Simulation summary

We ran r2SCAN+rVV10 on the reaction S-S + H2O → S-OH + H-S of one molecule with one S-S bond in amorphous GeS<sub>2</sub> network (at one 2.05 Å bond picked as typical, with the attacked S bonded to 1 S and 1 Ge, and the leaving S to 1 S and 1 Ge at an angle of 101° to the bond, at the transition state) (remark: a learned potential made the glass; the highest of 2 saddles) and found that its ν<sub>imag</sub> (rest of the glass frozen) is 584 cm-1, its r(S_attacked···S_leaving) is 2.07 Å, its separation between the S under attack and the incoming molecule's O is 2.11 Å, its distance d(O–H) between the molecule's O and the H being transferred is 1.89 Å and its interatomic distance between the departing S and the migrating H is 1.40 Å.

We ran r²SCAN on a Ga atom (neighbours O at 1.82, 1.83, 1.85 and 1.86 Å; nearest metal Ga at 3.05 Å) in amorphous phase of In-Ga-Zn-O with 1:4:1 cation stoichiometry (non-defective cell, melt-quench realization 3) (remark: not checked against measurements; a learned potential made the glass) and found that its initial-state chemical shift of the Ga 1s binding energy from its mean in the defect-free film is -0.11 eV.

We ran PBEsol ΔSCF on r2SCAN+rVV10 geometries on an S atom (in SH; bonded to H, and to In of the surface) of the adsorbed product of the step H2S → SH* + H* (H2S dissociates at a bond to H) on bare InP(110) surface (adsorption density 0.68 nm⁻²) (remark: not checked against measurements; the product may have lower forms) and found that its S 2p3/2 BE shift from S with 2 bonded H neighbors in H<sub>2</sub>S vapor is -4.04 eV.

We ran BEEF-vdW on rev-vdW-DF2 geometries on an ordered monolayer of the amine C12H27N (R-NH2 → RNH2*, R = dodecyl) on unpassivated (110) face of rutile-structured SnO<sub>2</sub> (surface density 3.11 molecules per nm², 2 in each cell) (remark: not checked against measurements; sensitive to the slab's thickness) and found that its per-molecule reaction energy ΔE<sub>r</sub> (from the uncoated surface and gaseous reactant, ΔE<sub>r</sub> < 0 favorable) is -2.04 eV.

When an O atom (neighbours Ga at 1.92 Å (which has 5 O), In at 2.13 Å (6 O), In at 2.20 Å (5 O); 3.28 Å from the defect) at an O vacancy holding one H (charge -1; as H on metal; the missing O was bonded to 2 In and 2 Ga; nearest metals In at 1.8 Å, Ga at 2.0 Å, In at 2.1 Å, Ga at 2.5 Å and Ga at 3.7 Å) in amorphous In-Ga-O with In:Ga = 1:2 is calculated with r2SCAN ΔSCF (remark: not checked against measurements; a learned potential made the glass; metals trap two of the electrons, and in HSE06 such forms are almost never as stable as charge +1; without the cell's charged background, about 0.2 eV higher per unit of positive charge), the ΔBE(O 1s) relative to the O mean in the defect-free film is -1.01 eV.

We ran BEEF-vdW on rev-vdW-DF2 geometries on an ordered monolayer of the thiol C10H5F17S (R-SH → RS* + ½ H2, R = 1H,1H,2H,2H-perfluorodecyl) on clean nickel (111) surface (surface density 2.4 molecules per nm², 1 in each cell) (remark: this kind of calculation missed its lab check; such changes were mostly too negative) and found that its Φ<sub>coated</sub> − Φ<sub>uncoated</sub> is -0.18 eV.

We ran GGA-PBEsol on Zr-doped Σ11 (113)[1-10] symmetric tilt grain boundary in fcc Al (1 solute atom per 0.93 nm²) (remark: only its sign in r2SCAN was checked against measurements; may depend on the cell's size) and found that its effect of solute on work of separation, per solute atom, Rice-Wang (positive = cohesion-enhancing, negative = embrittling), ground-state solute site on either fracture surface is 0.44 eV.

When interstitial Li (Li<sub>i</sub>) diffusion in NbN in P-6m2 is calculated with optB86b-vdW on r2SCAN geometries (remark: not checked against measurements), the barrier to long-range 3D migration is 4.89 eV and the highest saddle-point energy along the Li diffusion path relative to bulk Li is 7.51 eV.

When HfO<sub>2</sub>:Eu (18.8 cat%) in the monoclinic P21/c phase with compensating V_O on 4.69% of sites (fully relaxed, single Hf<sub>26</sub>Eu<sub>6</sub>O<sub>61</sub> SQS) is calculated with HSE06 on r2SCAN+rVV10 geometries (remark: not checked against measurements; the polar phase is strongly distorted; a more distorted form of the stress-free polar phase is lower), the ΔE relative to the polar Pca2_1 phase is -51.1 meV per formula unit.

When a Zn atom (bonded to 4 O; 3.78 Å from the defect) at an O vacancy holding two H (charge 0; as two H on metals; the missing O was bonded to 1 In and 3 Zn; nearest metals Zn at 1.9 Å, Zn at 2.0 Å, In at 2.1 Å, Zn at 2.7 Å and Zn at 2.9 Å) in amorphous In-Zn-O with In:Zn = 1:2 is calculated with r²SCAN (remark: such values missed their lab check; a learned potential made the glass), the ⁶⁷Zn C_Q is 21.7 MHz and the EFG tensor asymmetry is 0.49.

When *SiHCl → *SiH + *Cl on the Co/Si-terminated CoSi<sub>2</sub>(110) facet is calculated with rev-vdW-DF2, the Si–Cl distance in the transition state, breaking bond is 2.60 Å, the magnitude of the TS imaginary frequency with the slab atoms held fixed is 110 cm-1, the net Bader charge of the adsorbate at the transition state is -0.25 e and the E<sub>ZPE</sub>(TS) − E<sub>ZPE</sub>(IS) is -0.03 eV.

We ran LAK on r2SCAN geometries on a Ga atom (bonded to 5 O; 3.73 Å from the defect) at interstitial H (charge -1; as a hydroxyl; nearest metals Ga at 2.5 Å, In at 2.6 Å, In at 2.7 Å, Ga at 2.8 Å and In at 3.5 Å) in amorphous In-Ga-O with In:Ga = 2:1 (remark: such values missed their lab check; a learned potential made the glass; it may ionize in a larger cell; metals trap two of the electrons, and in HSE06 such forms are almost never as stable as charge +1; the sign means little, as η is near 1) and found that its ⁷¹Ga QCC (C_Q) is -10.2 MHz.

When an O atom (bonded to 2 In and 1 Ga; 3.30 Å from the defect) at an O vacancy with one H 2.1 Å away (charge -1; as H on metal; the missing O was bonded to 3 Ga; the metals nearest to the vacant site are Ga at 1.7 Å, In at 1.7 Å, Ga at 2.7 Å, Ga at 3.3 Å and Ga at 3.4 Å) in amorphous In-Ga-O with In:Ga = 1:1 is calculated with LAK on r2SCAN geometries (remark: such values missed their lab check; a learned potential made the glass; metals trap two of the electrons, and in HSE06 such forms are almost never as stable as charge +1; includes a lasting rearrangement of the glass), the oxygen-17 quadrupolar coupling C_Q is 4.18 MHz.

We ran HISS on Ca on Hf's site next to a vacancy of O in monoclinic HfO2 in P21/c (on the O site with 3 Hf neighbours at a mean 2.08 Å, net spin 0 μB at charge +2 and 1 μB at charge +1, in a metastable form at charge +2) (remark: may be a broken-symmetry spin state; one charge is never the lowest (negative U); the host itself traps this carrier about as well; this method missed its lab check) and found that its E(2+/+) - E<sub>VBM</sub> is 0.77 eV and its E<sub>CBM</sub> - E(2+/+) is 5.81 eV.

When the reaction MoCl5(g) + 13/6 SiH3CH3(g) → MoSi2(s) + 1/6 SiCl3CH3(g) + 2 CH4(g) + 9/2 HCl(g) is calculated with optB88-vdW//rev-vdW-DF2 (remark: this method missed its lab check, putting depositions too far uphill), the ΔE<sub>rxn</sub> (electronic) is -1.29 eV, the Gibbs free energy of reaction at 200 °C and 1 bar partial pressure of each gas is -3.06 eV, the Gibbs free energy of reaction at 300 °C and 1 bar partial pressure of each gas is -3.43 eV and the Gibbs free energy of reaction at 400 °C and 1 bar partial pressure of each gas is -3.80 eV.

When Ir substituting for Zn in ZnO (energetically preferred configuration in each charge state) is calculated with HSE (remark: not checked against measurements), the CTL (+3/+2) referenced to the valence band edge, cell volume changed hydrostatically by -1.5% is 0.616 eV, the CTL (+3/+2) referenced to the valence band edge, cell volume changed hydrostatically by +1.5% is 0.785 eV, the CTL (+3/+2) referenced to the valence band edge, -2% in-plane biaxial strain on (001) is 0.576 eV, the CTL (+3/+2) referenced to the valence band edge, +2% in-plane biaxial strain on (001) is 0.871 eV, the ε(+3/+2) − E<sub>VBM</sub> for the lowest-energy orientation under [100] uniaxial stress at -1% strain is 0.623 eV and the ε(+3/+2) − E<sub>VBM</sub> for the lowest-energy orientation under [100] uniaxial stress at +1% strain is 0.680 eV.

We ran r²SCAN on Hf<sub>0.5</sub>Zr<sub>0.5</sub>O<sub>2</sub>, polar orthorhombic Pca21 structure, O sublattice 3.12% vacant with no charge compensation ((001) film, -2% biaxial strain, Hf<sub>16</sub>Zr<sub>16</sub>O<sub>62</sub> SQS cell, homogeneous polarization switching via the tetragonal phase) (remark: not checked against measurements) and found that its switching barrier E<sub>b</sub> is 63.8 meV per formula unit, its ΔE between final and initial polarization states, E<sub>final</sub> − E<sub>initial</sub>, with dopants kept on their original sites is 0.8 meV per formula unit and its half of the polarisation reversal 2P_s along the c-axis is 59.9 μC/cm2.

We ran LAK ΔSCF on r2SCAN geometries on a Ga atom (with a share of the trapped electrons; neighbours O at 1.90, 1.94 and 2.01 Å; H at 2.07 Å; nearest metal Ga at 2.49 Å; 1.44 Å from the defect) at an O vacancy holding one H (charge -1; as H on metal; the missing O was bonded to 3 Ga; nearest metals Ga at 1.4 Å, Ga at 1.7 Å, Ga at 2.1 Å, Ga at 3.1 Å and Ga at 3.5 Å) in amorphous Ga2O3 (remark: not checked against measurements; a learned potential made the glass; metals trap two of the electrons; without the cell's charged background, about 0.2 eV higher per unit of positive charge) and found that its ΔBE(Ga 2p) relative to the Ga mean in the defect-free film is -0.86 eV.

When a Cl atom (bonded to O of the surface) of reacted Cl2 (split into Cl (on O) and Cl (on In)) on bare (111) surface of cubic bixbyite In<sub>2</sub>O<sub>3</sub> (adsorption density 0.56 nm⁻²) is calculated with r2SCAN on r2SCAN+rVV10 geometries (remark: other products may be lower), the ground-state q<sub>Bader</sub>(Cl) is 0.18 e.

When an O atom (bonded to 2 In and 1 Ga; 3.22 Å from the defect) at an O vacancy (charge 0; the missing O was bonded to 3 In; nearest metals In at 1.9 Å, In at 1.9 Å, In at 2.5 Å, In at 3.0 Å and Ga at 3.4 Å) in amorphous phase of In-Ga-Zn-O with 3:2:1 cation stoichiometry is calculated with r²SCAN (remark: such values missed their lab check; a learned potential made the glass), the oxygen-17 quadrupolar coupling C_Q is -4.18 MHz and the EFG tensor asymmetry is 0.73.

We ran LAK on r2SCAN geometries on an O atom (bonded to 3 In; 2.88 Å from the defect) at interstitial H (charge +1; as a hydroxyl; nearest metals Zn at 2.4 Å, In at 2.7 Å, In at 2.8 Å, In at 3.0 Å and In at 3.5 Å) in amorphous In-Zn oxide (In:Zn = 5:1) (remark: such values missed their lab check; a learned potential made the glass; the sign means little, as η is near 1) and found that its oxygen-17 quadrupolar coupling C_Q is -5.00 MHz.

When Mn substituting for Zn in ZnTe (chemical potentials referenced to the elemental phases) is calculated with rev-vdW-DF2 with HSE06 band edges (remark: not checked against measurements), the midgap formation energy is 0.71 eV and the equilibrium charge state for a mid-gap Fermi level is 0.00 e.

We ran harmonic transition-state theory on RPBE//rev-vdW-DF2 on the reaction Hf(HCl)Cp2(NH)Cl* → HfCp2(NH)Cl* + HCl* on Hf/N-terminated HfN(100) (remark: an adsorbate's ring lies on the surface, and has nearly left its metal; the barrier may be far too high, as the path may not begin at the reactant's lowest pose; a reactant or product has no intact minimum) and found that its lg(k<sub>fwd</sub>/s⁻¹) at 200 °C is 6.1, its lg(k<sub>fwd</sub>/s⁻¹) at 300 °C is 7.4 and its lg(k<sub>fwd</sub>/s⁻¹) at 400 °C is 8.4.

When the gas-phase formation of GeH<sub>3</sub>CH<sub>2</sub>CH<sub>3</sub> and AlH(C<sub>2</sub>H<sub>5</sub>)<sub>2</sub> from GeH<sub>4</sub> and Al(C<sub>2</sub>H<sub>5</sub>)<sub>3</sub> via ligand exchange is calculated with ωB97M-V//ωB97X-D3(BJ) (remark: not checked against measurements), the H(TS) − H(separated reactants) at 298 K on the singlet (S = 0) surface is 104.5 kJ mol⁻¹.